Calculated properties

## polar orthorhombic HfO2 (space group Pca2_1, orthorhombic), oxygen–titanium defect pair (O_i–Ti_Hf), charge -1, spin 1/2, about C1 symmetry, nucleus: Hf with 7 O at 2.06 to 2.23 Å, 2.06 Å from the atom with the most spin
DFT-HSE06 results
remark: this charge is never the stable one; the electron may be partly the host's own; the isotropic part lacks core polarization
Hf-177 isotropic HFCC: -10.2 MHz
axial part (A∥ − A_iso)/2 of the ¹⁷⁷Hf hyperfine tensor: -0.43 MHz